Computed values

According to MS0, Hf4GaGeC2 in P-6m2 has a DOS near EF (about ±0.2 eV) of 0.322 states/eV per atom.

At the LDA level, Co2ZrBSi in I4mm shows a DOS near EF (about ±0.2 eV) of 0.519 states/eV per atom.

At the LAK level, Ag3HF2 in P-3m1 (same cell size and shape as Na3HF2) shows a DOS near EF (about ±0.2 eV) of 0.060 states/eV per atom.

At the r2SCAN+D3(BJ) level, AgPd3 in Cmmm shows a DOS near EF (about ±0.2 eV) of 1.039 states/eV per atom and an average Fermi velocity of 3.534 10⁵ m/s.

At the LDA level, SiSn in Cm (at 3 GPa) shows a DOS near EF (about ±0.2 eV) of 0.047 states/eV per atom.

According to BEEF-vdW, SnP in R-3m has a DOS near EF (about ±0.2 eV) of 0.046 states/eV per atom.

According to LDA, SnMgTe in F-43m has a DOS near EF (about ±0.2 eV) of 0.481 states/eV per atom and an average Fermi velocity of 4.997 10⁵ m/s.

According to HSE06, HfSnS2Te2 in P-3m1 has a DOS near EF (about ±0.2 eV) of 0.147 states/eV per atom.

At the SCAN level, Ru2IrNi2Al5 in P4mm (+3% uniaxial strain along [100], other dimensions held) shows a DOS near EF (about ±0.2 eV) of 0.396 states/eV per atom.

According to rSCAN, VMgN2 in R-3m has a DOS near EF (about ±0.2 eV) of 0.603 states/eV per atom and an average Fermi velocity of 2.904 10⁵ m/s.

According to r2SCAN+SOC, Zn4AuTa in P6/mmm has a DOS near EF (about ±0.2 eV) of 0.364 states/eV per atom.

According to LDA, ordered Ta1.5Nb2.5Pt in Amm2 has a DOS near EF (about ±0.2 eV) of 1.089 states/eV per atom.

According to WC, ZnPtRuZr in Pmmm has a DOS near EF (about ±0.2 eV) of 0.176 states/eV per atom and an average Fermi velocity of 5.512 10⁵ m/s.

At the GAM level, Os2YLaGe2Si4 in Amm2 shows a DOS near EF (about ±0.2 eV) of 0.419 states/eV per atom.

At the r2SCAN+SOC level, HgCu2GeS2Te2 in Fmm2 (under biaxial strain of -0.8% in the (010) plane) shows a DOS near EF (about ±0.2 eV) of 0.049 states/eV per atom, an energy relative to the unstrained structure of 1.059 meV/atom and an average of the two in-plane principal stresses (tension taken as positive) of -0.898 GPa.

At the PBEsol+SOC level, MnRuZn4 in P4/mmm shows a DOS near EF (about ±0.2 eV) of 0.623 states/eV per atom, a maximum local spin moment of 2.634 Bohr magnetons and a magnitude of the largest atomic orbital magnetic moment of 0.013 Bohr magnetons.

At the sX-LDA level, Hf2MgC in P63/mmc (same cell size and shape as MgTi2C) shows a DOS near EF (about ±0.2 eV) of 0.581 states/eV per atom.

At the r2SCAN+rVV10 level, ScNi4Cu in F-43m (at 2 GPa) shows a DOS near EF (about ±0.2 eV) of 0.982 states/eV per atom.

According to PBEsol+SOC, Ni4Fe3Ge in P4/mmm (at p = 8 GPa) has a DOS near EF (about ±0.2 eV) of 0.803 states/eV per atom, a maximum local spin moment of 2.613 Bohr magnetons and a magnitude of the largest atomic orbital magnetic moment of 0.062 Bohr magnetons.

According to TPSS, VS in P-6m2 (same cell size and shape as TiS) has a DOS near EF (about ±0.2 eV) of 0.966 states/eV per atom and an average Fermi velocity of 2.900 10⁵ m/s.

According to LDA, In3BiS2Te4 in R3m (same cell size and shape as BiSc3S2Te4) has a DOS near EF (about ±0.2 eV) of 0.226 states/eV per atom.

At the LAK level, InZnTi4N2 in P-6m2 (-3% uniaxial strain parallel to [1-100]) shows a DOS near EF (about ±0.2 eV) of 0.449 states/eV per atom.

At the LDA level, SnCu2Ag in Ama2 shows a DOS near EF (about ±0.2 eV) of 0.265 states/eV per atom.

At the rVV10 level, ordered Hf0.5Zr0.5RuSb in P-4m2 (+2.4% uniaxial strain parallel to [110]) shows a DOS near EF (about ±0.2 eV) of 1.375 states/eV per atom, an energy relative to the unstrained structure of 4.745 meV/atom and a uniaxial tensile stress (negative in compression) of 2.892 GPa.